Calculated properties

hexagonal ScZrTi (P-6m2) by r2SCAN+rVV10 => bulk modulus B 78 GPa
orthorhombic GeTe (Cmc2_1) by r2SCAN+D4 => magnetization M 0.0 Bohr magnetons per atom
KBa3Hf2Nb2O12 (P4/mmm), (001) surface by r2SCAN+rVV10 => workfunction 1.7 eV
orthorhombic AgNiCoO4 (Pbcm) by DFT-r2SCAN => ρ 5.82 g/cm³, energy relative to competing phases -13 meV per atom, energy of cohesion 4.34 eV per atom